First-principles data

According to PET-OMAD-S (machine-learned potential), In4Ga3BSb8 [P3m1] has a transverse acoustic velocity vT in polycrystalline form of 1.927 km s⁻¹ and a Debye characteristic temperature from elastic data of 206.5 K.